Simulation summary

r2SCAN gives a neutral In-site vacancy in Cu$_{7}$In (space group Fm$\bar{3}$m) (periodic cell with 32 atoms) a density of states N(E) averaged over approximately E$_{F}$ ± 0.4 eV of 0.285 states/eV per atom. HSE06 gives neutral Sb on the In site in BaIn$_{2}$Sb (space group P4mm) (periodic cell with 32 atoms) a density of states N(E) averaged over approximately E$_{F}$ ± 0.4 eV of 0.268 states/eV per atom. HSE06 gives P substituting for As in YPdAs (space group P4/nmm) (1 in 8) a density of states N(E) averaged over approximately E$_{F}$ ± 0.4 eV of 0.059 states/eV per atom. r2SCAN+SOC gives MgIr$_{4}$Zn$_{2}$Ga (space group P4/mmm) a density of states N(E) averaged over approximately E$_{F}$ ± 0.4 eV of 0.561 states/eV per atom. WC predicts that In-site vanadium in Nb$_{3}$In (space group Pm$\bar{3}$n) (x_V = 25%) has a density of states N(E) averaged over approximately E$_{F}$ ± 0.4 eV of 1.082 states/eV per atom. r2SCAN predicts that Si-site Al in Co$_{3}$Si$_{2}$ (space group P$\bar{3}$m1) (1 out of 12) has a density of states N(E) averaged over approximately E$_{F}$ ± 0.4 eV of 0.477 states/eV per atom. r2SCAN predicts that Si-site Re in dizirconium silicide (space group I4/mcm) (x_Re = 12.5%) has a density of states N(E) averaged over approximately E$_{F}$ ± 0.4 eV of 0.719 states/eV per atom. PBEsol predicts that Mg-site Cd (next to 9 Mg and 3 Zr) in Mg$_{3}$Zr$_{2}$ (space group R$\bar{3}$m) (x_Cd = 3.7%) has a density of states N(E) averaged over approximately E$_{F}$ ± 0.4 eV of 0.806 states/eV per atom.